{"compound": "GeBi3SbSe7", "space_group": "No. 156", "method": "r2SCAN+rVV10", "calculated band gap [eV]": 0.4}